Simulation summary

Compound, Symmetry, Case, Functional, Remark, Density of states within about 0.4 eV of the Fermi level [states/eV per atom]
monoclinic Mo3Re2S10, "Cm, No. 8", "V_Re^{0} (site 2 of 2), 30-atom supercell", r2SCAN+D3(BJ), "doubtful: the average over energy may be far from the value at the Fermi level itself, and can even change the other way", 0.289
cubic Ca3AlO, "Pm-3m, No. 221", "Na_Ca, substitution level 1/24", GGA-PBEsol, -, 0.565